Computed values

| Crystal | Symmetry | System | Functional | Remark | Result |
|---|---|---|---|---|---|
| orthorhombic Cd2PtO4 | #65 | - | r2SCAN | doubtful | harmonic mean of the directional hole effective masses 1.013 m0 |
| rhombohedral Cd6S5Se | #160 | under 2 GPa | BLYP+D3(BJ) | - | harmonic mean of the directional hole effective masses 0.385 m0 |
| rhombohedral SnGeO3 | #148 | -1% strain applied along the [11-20] axis | r2SCAN+rVV10 | - | harmonic mean of the directional hole effective masses 0.478 m0; energy relative to the unstrained structure 0.919 meV atom⁻¹; uniaxial stress (+ tensile, − compressive) -1.799 GPa |
| tetragonal CdSiN2 | #122 | +2.4% (001) biaxial strain, out-of-plane dimension fixed | HLE17 | - | harmonic mean of the directional hole effective masses 1.277 m0 |
| trigonal Zn2SnPbW2O12 | #147 | - | PBEsol | doubtful | harmonic mean of the directional hole effective masses 3.153 m0 |
| monoclinic K2TaNbO6 | #8 | - | r2SCAN+D3(BJ)-ATM | doubtful | harmonic mean of the directional hole effective masses 1.548 m0 |
| C4O2Se4 | P21/c | +1.5% biaxial strain in the (010) plane | EV93 | - | harmonic mean of the directional hole effective masses 4.503 m0 |
| C28H30O2S2 | P-1 | at 4 GPa | rVV10 | doubtful: the cell isn't fully relaxed | harmonic mean of the directional hole effective masses 1.542 m0 |